Calculated properties

Q: What does PBEsol give for As substituting for P (site 2 of 4) in SrP3 (C2/m) (1 in 24)?
A: The substitutional energy is 0.27 eV.